| Compound | Space group | Method | Remark | Mixing enthalpy with respect to P42/mnm MgC$_2$ and P42/mnm CaC$_2$ [meV atom⁻¹] |
|---|---|---|---|---|
| CaMgC$_4$ | Cmmm, orthorhombic | PET-OMAD-S (machine-learned potential) | doubtful: the cell and its end members may not have kept one structure | 7.510 |